Simulation summary

BaFe12O19 (space group P63mc) was studied in r2SCAN, at 0 K, by one route, where its P<sub>s</sub> equals 2.6 μC cm⁻².